First-principles data

ZrTiNb2Ge2 (space group No. 42) / PBEsol / V/N: 17.4 Å^3/atom